We ran ωB97M-V//PBE0-D3(BJ) on the gas-phase reaction Si2Cl6 → SiCl3 + SiCl3 and found that its BDE_298 is 325.2 kJ/mol, its Gibbs free energy of reaction at 298 K and 1 bar is 267 kJ/mol, its Gibbs free energy of reaction at 500 K and 1 bar is 225 kJ/mol and its Gibbs free energy of reaction at 700 K and 1 bar is 183 kJ/mol. We ran ωB97M-V without VV10//ωB97X-D3(BJ) on gaseous SiHMe (name: hydrido(methyl)silicon) (remark: not checked against measurements) and found that its orientationally averaged static electronic polarizability is 7.20 Å^3. We ran r2SCAN+rVV10 on rock-salt Al0.67Sc0.33N with 6.25% Ge substitution and 2.08% compensating cation vacancies (both per cation site) (zero stress, one Al28Sc16Ge3N48 special quasirandom structure (SQS)) and found that its average AIM (Bader) charge of Al is 2.52 e, its average AIM (Bader) charge of Sc is 1.90 e, its average AIM (Bader) charge of Ge is 2.08 e and its average AIM (Bader) charge of N is -2.23 e. When the reaction [C4H11N]* + MoCl5 → [C4H11N]·MoCl5 at a full inhibitor layer of butylamine (bound by BuNH2 → C4H11N*; 1.7 per nm²) on amorphous Si3N4 with 4.3 NH2 and 4.3 NH per nm² (1.16 nm² cell, gas at 10 Pa) is calculated with transition-state theory on optB88-vdW//r2SCAN+rVV10 (remark: not checked against measurements; an unconfirmed saddle; its edge-sharing tetrahedra may be unusually reactive; one patch of a glass that a learned potential made; the slab has a lower form; with estimated vibrations), the log10 of the site-normalized net reaction rate in s⁻¹ at 250 °C, with competing channels neglected is 1.0, the log10 of the site-normalized net reaction rate in s⁻¹ at 400 °C, with competing channels neglected is 3.6 and the log10 of the site-normalized net reaction rate in s⁻¹ at 550 °C, with competing channels neglected is 3.9. We ran transition-state theory on r2SCAN+rVV10 on the reaction CH3O3S* + H2 → MeSO3H + H* at a full inhibitor layer of methanesulfonic acid (bound by MeSO3H + OH* → CH3SO3* + H2O; 3.4 per nm²) on a-SiO2 (4.1 OH/nm²) (supercell area 1.45 nm², p_gas = 10 Pa) (remark: this method missed its lab check on layers' densities and losses; one patch of a glass that a learned potential made; the slab has a lower form) and found that its log10 k_des (k_des in s⁻¹) for the gaseous product at 250 °C is 10.7 and its log10 γ (γ = reaction probability per collision) at 250 °C is -19.7. When polar orthorhombic (Pca21) HfO2 with Sr on 3.12% of the cation sites and compensating vacancies on 1.56% of the O sites (stress-free, one quasi-random Hf31SrO63 cell, single domain, axis 1 the long one and 3 along the polarization as counted from fluorite) is calculated with HSE06 (remark: not checked against measurements), the piezoelectric constant e33 is -1.27 C/m², the piezoelectric constant e31 is -1.77 C/m², the piezoelectric constant e32 is -1.49 C/m², the piezoelectric constant e15 is -0.32 C/m² and the piezoelectric constant e24 is 0.45 C/m². When Sb replacing Al in α-Al2O3 (N↑ − N↓ equivalent to 1 μB at q = +1 and 0 μB at q = 0) is calculated with DD-r2SCAN (remark: one charge is never the lowest (negative U)), the (+1/0) level relative to the valence band maximum is 5.26 eV and the (+1/0) level's depth below the conduction band minimum is 4.89 eV. We ran ωB97M-V without VV10//ωB97X-D3(BJ) on gaseous Rh(NMe2)3 (name: tris(dimethylamido)rhodium) and found that its μ_tot is 0.00 D.